Simulation summary

With r²SCAN+rVV10, we obtain for the band of the O-H stretch of weakly hydrogen-bonded OH bonded to Si (4 modes per cell) at the reacting site after the step O-H* + MoOCl4 → O-MoOCl3* + HCl on α-cristobalite SiO2(101) with 4.9 single silanols per nm² (1.6 nm² cell) (remark: such values missed their lab check in r2SCAN+rVV10; the product may have lower forms) a harmonic wavenumber (intensity-weighted mean) of 3749 cm-1 and a harmonic wavenumber with D in place of H of 2731 cm-1.